First-principles data

LAK on r²SCAN geometries gives an O atom (bonded to 3 In; 3.44 Å from the defect) at interstitial H (charge -1; as H on metal; nearest metals Zn at 1.6 Å, Zn at 1.8 Å, Zn at 2.9 Å, In at 2.9 Å and In at 3.1 Å) in a-In-Zn-O (cation ratio In:Zn = 2:1) (remark: such values missed their lab check; a learned potential made the glass; usually not the lowest form at this charge) a C_Q(¹⁷O) of 4.01 MHz.
DFT-r2SCAN gives an O atom (bonded to 3 Ga; 3.45 Å from the defect) at an O vacancy holding one H (charge -1; as H on metal; the missing O was bonded to 2 Ga and 1 Zn; nearest metals Ga at 1.6 Å, Zn at 1.8 Å, Ga at 3.1 Å, Zn at 3.4 Å and Ga at 3.5 Å) in a-Ga-Zn-O (cation ratio Ga:Zn = 2:1) (remark: such values missed their lab check; a learned potential made the glass; metals trap two of the electrons) a C_Q(¹⁷O) of 5.89 MHz and an electric field gradient asymmetry parameter of 0.50.
LAK on r²SCAN geometries predicts that an O atom (bonded to 2 Ga and 2 Zn; 2.43 Å from the defect) at an O vacancy holding one H (charge -1; as H on metal; the missing O was bonded to 2 Ga and 1 Zn; nearest metals Ga at 1.4 Å, Zn at 1.9 Å, Ga at 2.3 Å, Ga at 3.0 Å and Zn at 3.4 Å) in amorphous InGaZnO4 (remark: such values missed their lab check; a learned potential made the glass; it may ionize in a larger cell; metals trap two of the electrons, and in HSE06 such forms are almost never as stable as charge +1) has a C_Q(¹⁷O) of 2.07 MHz.
LAK on r²SCAN geometries gives an O atom (bonded to 1 In and 2 Ga at 1.85 to 2.27 Å) in non-crystalline In–Ga–Zn oxide with [In]:[Ga]:[Zn] = 3:2:1 (non-defective cell, melt-quench realization 7) (remark: such values missed their lab check; a learned potential made the glass) a C_Q(¹⁷O) of 2.71 MHz.